Simulation summary

TeBr [C2/m], scheme: MBD, parts: chains | HSE06+MBD | interchain binding energy (HSE06+MBD) 123 meV/Å